Computed values

Compound	Symmetry	System	Method	Remark	Result
BaCaTi2O6	Pm	at 8 GPa	GGA-PBEsol	-	largest Ti–ligand distance in the first coordination shell 2.014 Å; relative volume variation -4.661 %
ZrTiSi4	#22	+1.2% uniaxial strain along [100]	GGA-PBE	-	largest Ti–ligand distance in the first coordination shell 3.303 Å; mean transverse strain ε_trans -0.179 %
Ti2WRu3	#65	-1.5% uniaxial strain along [100]	GGA-PBE	-	largest Ti–ligand distance in the first coordination shell 2.680 Å; mean transverse strain ε_trans 0.552 %
TiTaSi4	#22	at 4 GPa	GGA-PBE	-	largest Ti–ligand distance in the first coordination shell 3.206 Å; relative volume variation -2.348 %
TiO2-II	#60	+0.5% biaxial strain in the (010) plane	GGA-PBEsol	-	largest Ti–ligand distance in the first coordination shell 2.082 Å; (010) out-of-plane strain -0.508 %
Ti2Ni2GeSi3	#6	+2% biaxial strain in the (001) plane	GGA-PBE	-	largest Ti–ligand distance in the first coordination shell 3.118 Å; (001) out-of-plane strain -1.748 %
C54-TiSi2	-	+1.2% biaxial strain in the (001) plane	GGA-PBEsol	-	largest Ti–ligand distance in the first coordination shell 2.782 Å; (001) out-of-plane strain -0.281 %
TlGaTi2S6	Pmm2	-	GGA-PBEsol	-	largest Ti–ligand distance in the first coordination shell 2.575 Å
HfTiO4	#12	-	GGA-PBE	doubtful	largest Ti–ligand distance in the first coordination shell 2.190 Å
TiNbN2	#12	-1.6% uniaxial strain along [100]	LDA	-	largest Ti–ligand distance in the first coordination shell 2.127 Å; mean transverse strain ε_trans 0.482 %
TiMo2	#69	+1% uniaxial strain along [010]	GGA-PBE	-	largest Ti–ligand distance in the first coordination shell 2.792 Å; mean transverse strain ε_trans -0.302 %
Ca2TiPtO6	#12	+0.5% biaxial strain in the (010) plane	GGA-PBEsol	-	largest Ti–ligand distance in the first coordination shell 2.013 Å; (010) out-of-plane strain -0.206 %
Pb3HfZrTiO9	#156	-1% biaxial strain in the (0001) plane	r²SCAN	doubtful	largest Ti–ligand distance in the first coordination shell 2.062 Å
TiF2Cl2	#65	-1% biaxial strain in the (010) plane	r²SCAN+D3(BJ)	-	largest Ti–ligand distance in the first coordination shell 1.923 Å; (010) out-of-plane strain 0.215 %
ZrTiSi2	#25	at 10 GPa	GGA-PBE	doubtful	largest Ti–ligand distance in the first coordination shell 2.870 Å
TiWSi4	#38	-3.6% uniaxial strain along [001]	r²SCAN	-	largest Ti–ligand distance in the first coordination shell 2.654 Å; mean transverse strain ε_trans 0.917 %
CrTi2VC4	#12	-0.8% biaxial strain in the (100) plane	r²SCAN	-	largest Ti–ligand distance in the first coordination shell 2.130 Å; (100) out-of-plane strain 0.458 %
Ba3Ti2ZrO9	#65	-2.4% biaxial strain in the (001) plane	r²SCAN	-	largest Ti–ligand distance in the first coordination shell 2.079 Å; (001) out-of-plane strain 1.663 %
Ti2GeSi3	#21	-	r²SCAN	-	largest Ti–ligand distance in the first coordination shell 2.853 Å
HfTi3O8	#65	-0.5% biaxial strain in the (001) plane	GGA-PBEsol	-	largest Ti–ligand distance in the first coordination shell 2.000 Å; (001) out-of-plane strain 0.329 %
Ta2TiC3	Immm	-1% biaxial strain in the (010) plane	GGA-PBE	-	largest Ti–ligand distance in the first coordination shell 2.226 Å; (010) out-of-plane strain 0.334 %
TiVSi4	#22	-	GGA-PBE	-	largest Ti–ligand distance in the first coordination shell 2.755 Å
HfTi3Si4	#6	+1.5% biaxial strain in the (001) plane	GGA-PBE	-	largest Ti–ligand distance in the first coordination shell 2.834 Å; (001) out-of-plane strain -1.248 %
Ba2ZrTiO6	#25	+1% biaxial strain in the (001) plane	GGA-PBE	-	largest Ti–ligand distance in the first coordination shell 2.097 Å; (001) out-of-plane strain -0.769 %